First-principles data

Crystal & Symmetry & Functional & ΔE$_{f}$ [eV per atom] \\
\hline
HfZr2Fe & Cmc21 & DFT-r2SCAN & 0.0 \\